formula	space group	case	functional	remark	surface energy [J/m2]
AgY₂Se(001) slab	Cmcm	6.2 Å thick layer	MS-PBEl	doubtful: it includes the strain energy of another functional's geometry	0.98
NiMoSi(100) slab	Pnma	8.9 Å thick layer	r2SCAN meta-GGA	-	3.02
GaNi₂S₃(010) slab	Cc	10.8 Å thick layer	HSE06 hybrid DFT	doubtful: it includes the strain energy of another functional's geometry	0.37
WV₂Si₆(001) slab	C222	19.1 Å thick layer	HSE06 hybrid DFT	doubtful: it includes the strain energy of another functional's geometry	2.39
AlBiO₃(001) slab	Pcca	4.9 Å thick layer	SOGGA	doubtful: it includes the strain energy of another functional's geometry	0.97
NiLa₃(100) slab	Pnma	3.5 Å thick layer	AM05	doubtful: it includes the strain energy of another functional's geometry	1.28
Ti2Bi	I4/mmm	(100) surface, 10.2 Å film	HISS	doubtful: it includes the strain energy of another functional's geometry	1.46
Cs2PbBrI3	Immm	(100) surface, 8.8 Å film	MS0	doubtful: it includes the strain energy of another functional's geometry	0.13
La₆GeTe₃S₂(010) slab	C2/m	19.3 Å thick layer	HISS	doubtful: it includes the strain energy of another functional's geometry	0.80
Al₄NiRh₂Ir(101̄0) slab	R3̄m	4.8 Å thick layer	MACE-MPA-0 (machine-learned potential)	-	2.02
SnCuRhTi(110) slab	F4̄3m	8.8 Å thick layer	optB88-vdW	doubtful: it includes the strain energy of another functional's geometry	1.22
FeSi(110) slab	Pm3̄m	5.8 Å thick layer	rMS-RPBEl	doubtful: it includes the strain energy of another functional's geometry	2.10
AlGa₂Mg₃(010) slab	Ibam	21.3 Å thick layer	r2SCAN meta-GGA	-	0.71
ZnO2	Pa-3	(001) surface, 4.9 Å film	MACE-MPA-0 (machine-learned potential)	-	0.48
NiMn₂Cr(110) slab	Fm3̄m	4.0 Å thick layer	PET-OMat-S (machine-learned potential)	-	2.06
Sr2RuH6	Fm-3m	(111) surface, 13.0 Å film	DFT-LDA	-	0.65
Sr2Sn	Pnma	(001) surface, 15.0 Å film	r2SCAN meta-GGA	-	0.57
B₄P₂AsSb(112̄0) slab	R3m	5.1 Å thick layer	PET-OMat-S (machine-learned potential)	-	1.30
Sc₅CN₄(100) slab	I4/m	10.7 Å thick layer	HSE06 hybrid DFT	doubtful: it includes the strain energy of another functional's geometry	1.86
Mn2Co3Al	Cmmm	(010) surface, 11.9 Å film	r2SCAN+rVV10	-	3.07
LaPt2Ga	P63/mmc	(11-20) surface, 10.9 Å film	HISS	doubtful: it includes the strain energy of another functional's geometry	1.26
PdNiSb	F-43m	(110) surface, 4.1 Å film	HSE06 hybrid DFT	doubtful: it includes the strain energy of another functional's geometry	1.11
Ti₆C₅(110) slab	C2/m	8.7 Å thick layer	DFT-LDA	doubtful: it includes the strain energy of another functional's geometry	3.12
GaZn₃Pt₄(100) slab	I4/mmm	10.0 Å thick layer	r2SCAN meta-GGA	-	1.68